Calculated properties

## AuAl2 [Fm-3m], V migration by the vacancy mechanism, on Al's site, paired with a vacancy of Al
optB86b-vdW on r2SCAN geometries results
magnetic moment of V in the lowest-energy state: 1.29 μ_B

## cubic copper [Fm-3m], substitutional vanadium, supercell size: 108 sites
DFT (r2SCAN) results
magnetic moment on the V atom: 2.05 μ_B

## tetragonal titanium trialuminide [I4/mmm], vacancy-assisted vanadium migration, V substituting for Al together with an Al vacancy as the initial state, whose lowest-energy solute-vacancy complex places V on an Ti site
PBEsol on r2SCAN geometries results
magnetic moment of V in the lowest-energy state: 0 μ_B